Computed values

When Fe3 O13 P3 Pb1 (P2_1/m) is calculated with r2SCAN+U, the bulk modulus is 92 GPa.

When Cu1 S8 Zr4 (F-43m) is calculated with r²SCAN, the interband ε2 (3 eV) is 6.7 and the interband ε2 (5 eV) is 7.3.

We ran r²SCAN on Pd2 Ra1 S4 (P2_1/m) and found that its nearest neighbours (S–S) is 2.09 Å, its nearest neighbours (Pd–S) is 2.33 Å and its nearest neighbours (Ra–S) is 3.28 Å.

We ran r²SCAN on Ba1 Ge1 O5 Ru1 (C2/c) and found that its hole mass (at 4° from the normal to the bc plane) is 2.4 m_e, its hole mass (along b) is 2.9 m_e and its hole mass (at 4° from c) is 15 m_e.